First-principles data

a-InGaZnO4 (6.9 OH/nm²), surface Zn atom (bonded to 3 O, and to Cl of the adsorbate; 0.9 Å below the adsorbate-free surface's top heavy atom) beside intact adsorbed TaCl5, areal coverage of 0.86 per square nanometer; r2SCAN ΔSCF on r2SCAN+rVV10 geometries (remark: its lab check passed, but had no case like this; one small patch, and a learned potential made the glass; the surface is metastable, as it has a lower form; its calibration, in a metal, may not carry over; at best metastable, as a reacted form is lower; a bond of the surface opens); BE(Zn 2p3/2) relative to E_vac of the surface prior to adsorption (single-line experimental calibration) 1026.30 eV
pristine (10-10)-oriented slab of wurtzite-phase ZnO, surface Zn atom (bonded to 3 O, and to N of the adsorbate; 0.1 Å below the adsorbate-free surface's top heavy atom; one of 2 alike) beside the adsorbed product of the step Hf(NEtMe)4 → Hf(NEtMe)3* + NEtMe*, areal coverage of 0.75 per square nanometer; r2SCAN ΔSCF on r2SCAN+rVV10 geometries (remark: its lab check passed, but had no case like this; its calibration, in a metal, may not carry over; the product may have lower forms); BE(Zn 2p3/2) relative to E_vac of the surface prior to adsorption (single-line experimental calibration) 1026.46 eV